amorphous InGaZnO4 surface with OH at an areal density of 6.9 nm⁻², Ti atom (in Cl2HOTi; bonded to O and 2 Cl, and to 2 O of the surface) of the adsorbed product of the step O-TiCl3* + H2O → O-TiCl2(OH)* + HCl (earlier: TiCl4 binds at O-H and loses Cl as HCl), adsorbed at an areal density of 0.86/nm²
functional: r²SCAN on r²SCAN+rVV10 geometries
remark: one small patch, and a learned potential made the glass; the surface is metastable, as it has a lower form; the product may have lower forms
ground-state partial charge on Ti from Bader analysis: 2.18 e

orthorhombic (Pca2_1) ZrO2(001) ferroelectric capacitor with Mo(110) electrodes at zero bias, 8 cation planes thick, bcc Mo strained to fit the film, abrupt single-domain model, polarization counted from cubic fluorite, with 1 O removed for each outermost cation at its top interface, polarized toward the top interface
functional: RPBE on r²SCAN+rVV10 geometries
remark: not checked against measurements; an energy is sensitive to the k-mesh; includes any change in the interface's reconstruction
uncorrected oxygen removal energy at the stoichiometric interface with respect to O2 at 0 K: 3.92 eV per O removed